Computed values

We ran DFT-HSE06 on a Ti-for-B substitution in cubic BN (charge 0, spin 1/2, about D2d symmetry, nucleus: N with 4 B at 1.54 to 1.57 Å, 3.99 Å from the atom with the most spin, mean of 8 alike) and found that its ¹⁴N isotropic hyperfine coupling constant is 0.88 MHz, its ¹⁴N dipolar HFCC A_dip (A∥ = A_iso + 2A_dip) is 0.14 MHz, its ¹⁴N quadrupole coupling constant e²qQ/h is -0.43 MHz, its ηQ is 0.08, its Voronoi spin population of the atom is 0.001 electrons and its Np↑ − Np↓ in the atom's PAW sphere is 0.001 electrons.